First-principles data

Ga-site Nb in GaAs (net spin 1 μB at charge +1 and 2 μB at charge 0) was studied in HISS (remark: this method missed its lab check), where its transition level ε(0/+1) measured from the VBM equals 0.26 eV and its transition level ε(0/+1) measured down from the CBM equals 1.46 eV.

Within DD-r²SCAN, Se on Si's site next to interstitial Ni in diamond cubic Si [Fd-3m] (net spin 1 μB at charge +1 and 0 μB at charge 0) is found to have a transition level ε(0/+1) measured from the VBM of 0.75 eV and a transition level ε(0/+1) measured down from the CBM of 0.40 eV.

Within DD-RSH-CAM, Y-site Pt in rhombohedral YOF (remark: spin-orbit coupling matters here, and is left out; less sure for a partly filled d or f shell; a charge may not be stable; the host's gap may be too wide) is found to have a transition level ε(+1/+2) measured from the VBM of 2.27 eV, a transition level ε(+1/+2) measured down from the CBM of 6.26 eV, a transition level ε(0/+1) measured from the VBM of 2.49 eV, a transition level ε(0/+1) measured down from the CBM of 6.03 eV, a transition level ε(-2/-1) measured from the VBM of 5.90 eV and a transition level ε(-2/-1) measured down from the CBM of 2.63 eV.

The Ba–Ta complex (Ba_Hf–Ta_Hf) in monoclinic HfO₂ (net spin 1 μB at charge 0 and 0 μB at charge -1, in a metastable form at charge -1) was studied in DD-r²SCAN (remark: one charge is never the lowest (negative U)), where its transition level ε(-1/0) measured from the VBM equals 1.88 eV and its transition level ε(-1/0) measured down from the CBM equals 4.70 eV.

Within r²SCAN, interstitial Ag in amorphous GeSe₂ (mean over cells' lowest sites) (remark: not checked against measurements; a learned potential made the glass; the guest binds to a flaw of the glass in some cells; a charge between them is left out, as it didn't stay on the guest) is found to have a transition level ε(-1/+1) measured from the VBM of 0.47 eV.

An O self-interstitial in cubic Y₂O₃ [Ia3̄] (net spin 1 μB at charge +1 and 0 μB at charge 0) was studied in HSE06, where its transition level ε(0/+1) measured from the VBM equals 0.80 eV and its transition level ε(0/+1) measured down from the CBM equals 4.86 eV.

Within G0W0 from r²SCAN + r²SCAN relaxation energies, interstitial Pd in MgZnO₂ [Pmc2₁] (an ordered alloy) (remark: a lower state may be missing; less sure for a partly filled d or f shell; the host's gap may be too narrow; not converged with the cell's size; not checked against measurements) is found to have a transition level ε(0/+1) measured from the VBM of 2.47 eV.

Ca on Al's site in Ga7AlAs8 [F-43m] (an ordered alloy) was studied in HSE06 (remark: spin-orbit coupling matters here, and is left out; may be too deep; not checked against measurements), where its transition level ε(-1/0) measured from the VBM equals 0.28 eV and its transition level ε(-1/0) measured down from the CBM equals 1.20 eV.

a single Ti atom adsorbed on a free-standing 2H-WSe₂ monolayer at +4% biaxial strain was studied in dielectric-dependent range-separated hybrid r²SCAN (remark: such values missed their lab check), where its transition level ε(+1/+2) measured from the VBM equals 0.27 eV, its transition level ε(+1/+2) measured down from the CBM equals 1.69 eV and its charge-state transition energy E(+2/+1) on the absolute vacuum scale equals -5.58 eV.

Within r²SCAN, Hf-site vanadium in zircon-type HfSiO₄ (in its lowest form at each charge) (remark: not checked against measurements) is found to have a transition level ε(-2/-1) measured from the VBM of 4.44 eV, a dε(-1/-2)/dP, referenced to the VBM of 45 meV/GPa and a pressure dependence of the (-1/-2) level depth below E_C, d(E_C − E_T)/dP of -20 meV/GPa.

Within r²SCAN, a vacancy of Mg in MgO [Fm-3m] (net spin 1 μB at charge -1 and 0 μB at charge -2) (remark: less sure for a partly filled level; this method missed its lab check) is found to have a transition level ε(-2/-1) measured from the VBM of 0.65 eV and a transition level ε(-2/-1) measured down from the CBM of 5.04 eV.

The F–Ga complex (F_O–Ga_Sn) in rutile SnO₂ [P4₂/mnm] (in its lowest form at each charge) was studied in HSE06 (remark: not checked against measurements), where its transition level ε(0/+1) measured from the VBM equals 0.38 eV, its dε(+1/0)/dP, referenced to the VBM equals -8 meV/GPa and its pressure dependence of the (+1/0) level depth below E_C, d(E_C − E_T)/dP equals 63 meV/GPa.

Within HISS, a substitutional Co atom in diamond (C) (net spin 1 μB at charge 0 and 2 μB at charge -1) (remark: this method missed its lab check) is found to have a transition level ε(-1/0) measured from the VBM of 3.50 eV and a transition level ε(-1/0) measured down from the CBM of 2.52 eV.

Within HSE06, Nb on W's site beside Cl on S's site in free-standing monolayer 2H-WS2 (remark: such values missed their lab check) is found to have a transition level ε(-1/0) measured from the VBM of 2.51 eV, a transition level ε(-1/0) measured down from the CBM of -0.15 eV and a charge-state transition energy E(0/-1) on the absolute vacuum scale of -3.61 eV.

Within PBEsol on r²SCAN geometries, a single Co impurity atom in densified SiO₂ glass (mean over cells' lowest sites) (remark: not checked against measurements; the glass is a bond-switching model) is found to have a transition level ε(+1/+2) measured from the VBM of 1.75 eV, a transition level ε(0/+1) measured from the VBM of 3.45 eV and a transition level ε(-1/0) measured from the VBM of 4.17 eV.

Sc on Zr's site next to Sc on Zr's site in monoclinic ZrO2 [P21/c] (in its lowest form at each charge) was studied in HSE06 (remark: the pair may not be bound; its two charges lie on unlike sites or axes; not checked against measurements), where its transition level ε(-2/0) measured from the VBM equals 1.30 eV, its dε(0/-2)/dP, referenced to the VBM equals 4 meV/GPa and its pressure dependence of the (0/-2) level depth below E_C, d(E_C − E_T)/dP equals -7 meV/GPa.